| formula | system | functional | remark | biaxial strain of the α-In2Se3-type Al2Se3 layer [%] | absolute vacuum-level offset across a lone α-In₂Se₃-type Al₂Se₃ layer on this lattice [V] | biaxial strain in the ZrS₂ layer [%] |
|---|---|---|---|---|---|---|
| single-layer ZrS₂ stacked on polar single-layer Al₂Se₃ with the α-In₂Se₃ structure | 1×1 on 1×1 cells, the polar layer strained to fit | r2SCAN+rVV10 | not checked against measurements | -1.9 | 2.004 | 0.00 |